ordered Mg0.5Zn0.5O in C222; DFT (r2SCAN); theoretical density 4.279 g cm⁻³; mean distance to the closest neighbouring atom 1.968 Å; lattice constant a 4.527 Å; lattice constant b 13.74 Å; unit-cell edge length c 4.554 Å; average nearest-neighbor distance at the 4-coordinate Mg site 1.964 Å